1. AlSc2Y (P4/mmm, tetragonal), neutral Al vacancy (VAl), 32-atom host supercell, chemical potentials taken from the elemental phases: PBEsol formation energy E_f 3.23 eV
2. CuRh9Ti2 (P4/mmm, tetragonal), neutral Ti vacancy (VTi), 48-atom host supercell, chemical potentials taken from the elemental phases: PBEsol formation energy E_f 4.94 eV
3. Al3NP2 (P-4m2, tetragonal), neutral N-on-P antisite (NP) (site 1 of 3), 48-atom host supercell, chemical potentials taken from the elemental phases: LDA (remark: doubtful: it includes the strain energy of another functional's geometry) formation energy E_f -1.28 eV
4. AlMn2Pd9 (P4/mmm, tetragonal), neutral Pd vacancy (VPd) (site 3 of 4), 48-atom host supercell, chemical potentials taken from the elemental phases: N12 (remark: doubtful: it includes the strain energy of another functional's geometry) formation energy E_f 1.84 eV
5. Zr3CuAl3Si2 (P31m), neutral Zr-on-Cu antisite, 54-atom cell, from the pure elements: r²SCAN+SOC (remark: doubtful: it includes the strain energy of another functional's geometry) formation energy E_f 3.48 eV
6. CoFeSi (P-62m, hexagonal), neutral Fe-on-Co antisite (FeCo), 27-atom host supercell, chemical potentials taken from the elemental phases: LDA (remark: doubtful: it includes the strain energy of another functional's geometry) formation energy E_f 0.15 eV
7. HfS4V (P-3m1, trigonal), neutral vanadium-on-Hf antisite, 36-atom host supercell, chemical potentials taken from the elemental phases: r²SCAN+D3(BJ) (remark: doubtful: it includes the strain energy of another functional's geometry) formation energy E_f 2.73 eV
8. ordered W0.5Mo4.5Ge3 (C2, monoclinic), neutral W-on-Ge antisite (WGe) (next to 9 Mo and 1 W), 32-atom host supercell, chemical potentials taken from the elemental phases: PBEsol formation energy E_f 1.28 eV
9. As5AuSr8 (I-4, tetragonal), neutral Au-on-As antisite (AuAs) (site 1 of 2), 28-atom host supercell, chemical potentials taken from the elemental phases: HSE06 (remark: doubtful: it includes the strain energy of another functional's geometry) formation energy E_f 2.38 eV
10. CaLa2Te3 (P-3m1), neutral La interstitial, 24-atom cell, from the pure elements: PBEsol formation energy E_f 2.94 eV
11. CaN4Sr2W (Pmn21, orthorhombic), neutral Sr-on-Ca antisite (SrCa), 32-atom host supercell, chemical potentials taken from the elemental phases: PBEsol formation energy E_f 0.28 eV
12. Nb2NiPt (I4/mmm, tetragonal), neutral Nb-on-Ni antisite (NbNi), 36-atom host supercell, chemical potentials taken from the elemental phases: PET-OMat-S (machine-learned potential) formation energy E_f 1.24 eV
13. CaGa2Rh3 (P6/mmm, hexagonal), neutral H interstitial defect (H(i)), 36-atom host supercell, chemical potentials taken from the elemental phases: MACE-MPA-0 (machine-learned potential) formation energy E_f -0.56 eV
14. CaLaRuY2 (P4/mmm, tetragonal), neutral Y vacancy (VY) (site 1 of 2), 30-atom host supercell, chemical potentials taken from the elemental phases: HSE06 (remark: doubtful: it includes the strain energy of another functional's geometry) formation energy E_f 2.02 eV
15. HfPd4Te5Se5 (P3m1), neutral Se vacancy (site 1 of 5), 45-atom cell, from the pure elements: MACE-MPA-0 (machine-learned potential) (remark: doubtful: it includes the strain energy of another functional's geometry) formation energy E_f 0.60 eV
16. O7VY3 (C2221, orthorhombic), neutral O vacancy (Vac(O)) (site 1 of 5), 44-atom host supercell, chemical potentials taken from the elemental phases: r²SCAN+rVV10 formation energy E_f 5.56 eV